Formula & Space group & System & Theory & Result \\
\hline
C28H18Cl6 & #2 & - & r²SCAN+rVV10 & mean electron mass 4.30 m_e \\
Hf2 Ru1 V3 & #166 & 99Ru Mössbauer effect & DFT (r2SCAN) & isomer shift against Ru metal (Ru) 0.34 mm/s; quadrupole coupling (Ru) 0.50 mm/s; field gradient Vzz (Ru) 6.41 ×10²¹ V/m²; field gradient's asymmetry (Ru) 0.00 \\
Ta2Rh2Au & P4/mbm & - & DFT (r2SCAN) & plasma frequency 3.83 eV; rms Fermi velocity 3.60 ×10⁵ m/s; resistivity times mean free path 13.2 ×10⁻¹⁶ Ω m²; lowest plasma frequency 3.65 eV; highest plasma frequency 4.18 eV; resistivity times mean free path along best axis 10.3 ×10⁻¹⁶ Ω m² \\
C14H10CdO6 & #13 & - & r²SCAN+rVV10 & volume 9.9 Å³/atom \\
Pd8 Sb1 V2 & #12 & - & DFT (r2SCAN) & mean Bader charge (V) 1.20 e; mean Bader charge (Pd) -0.37 e; mean Bader charge (Sb) 0.58 e \\
Al1 Bi1 Ga1 & #2 & - & DFT (r2SCAN) & reflectance (450 nm) 74 %; reflectance (550 nm) 74 %; reflectance (633 nm) 75 %; reflectance (650 nm) 75 % \\
Au2 Pt1 Zn4 & #65 & - & DFT (r2SCAN) & computed band gap 0.00 eV \\
Ni5 Rh3 & #119 & - & DFT (r2SCAN) & magnetisation 0.91 T; spin polarisation at Fermi level -55 % \\
Bi3 Br3 Ca1 O4 & #107 & - & r²SCAN+rVV10 & hole mass (in the ab plane) 3.5 m_e; hole mass (along c) 44 m_e \\
La6Os2PtBr3 & C2/m & - & r²SCAN+rVV10 & colour CIELAB (L*) 64; colour CIELAB (a*) 3; colour CIELAB (b*) -5; colour CIELAB (C*) 5 \\
Br6 Mg1 Na1 Np1 & #163 & - & r²SCAN+U & sizes of spin moments (with spin-orbit coupling, Np) 3.65 μB; net spin moment (with spin-orbit coupling) 3.88 μB per formula unit \\
Mg2 Pd2 Zn3 & #12 & - & DFT (r2SCAN) & unscreened plasma energy of free electrons 6.25 eV; least unscreened plasma energy over polarisations 4.84 eV; lowest plasmon 13.38 eV; plasmonic quality −ε1/ε2 at 633 nm 0.42; sunlight absorbed by an opaque piece 31 %; daylight through a 10 nm film 28 % \\